First-principles data

Calculations on MnAl5 [P-62m] with SevenNet-0 (machine-learned potential) yield a formation energy of -0.15 eV/atom.